First-principles data

When the band of the Zn-C stretch of CH3 bonded to Zn (one mode per cell) at the reacting site after the step Zn(CH3)2(g) + H* → ZnCH3* + CH4(g) (at a surface P atom; with one H on each dimer) on H-covered In0.5Ga0.5P(001)-2×2 (1.3 nm² cell) is calculated with PBEsol (remark: the product may have lower forms), the mean length of the stretching bonds is 1.910 Å.

We ran rev-vdW-DF2 on the band of the symmetric Ge-O stretch of OH bonded to Ge (one mode per cell) at the reacting site before the step Ge-O-H* + Hf(NMe2)4 → Ge-O-Hf(NMe2)3* + HNMe2 (earlier: GeCl4 binds at O-H and loses Cl as HCl, then H2O replaces the grafted group's Cl with OH, releasing HCl (three times)) on SiO2(101) (α-cristobalite, 4.9 single silanols/nm²) (1.6 nm² supercell) and found that its mean length of the stretching bonds is 1.781 Å.

When the band of the Ge-B stretch of BH2 bonded to two Ge (the lower in wavenumber of 2 such; one mode per cell) at the reacting site after the step BH3(g) → BH2* + H* (at the two atoms of one dimer (bare Ge and bare Ge)) on clean Ge(001)-2×1 (2.6 nm² cell) is calculated with r2SCAN+rVV10 (remark: other bonds also changed, which the equation doesn't show; the product may have lower forms), the mean length of the stretching bonds is 2.162 Å and the Cartesian force constant between the bond's two atoms (along the bond) is 4.2 eV/Å².

When the band of the symmetric Hf-Cl stretch of Cl bonded to Hf (one mode per cell) at the reacting site after the step O-H* + HfCl4 → O-HfCl3* + HCl on Si0.5Ge0.5(100) with OH bonded to each dimer's Si and H bonded to its Ge, alternating from side to side along the dimer row (1.2 nm² supercell) is calculated with PBEsol (remark: one random arrangement of the alloy; the product may have lower forms), the mean length of the stretching bonds is 2.326 Å.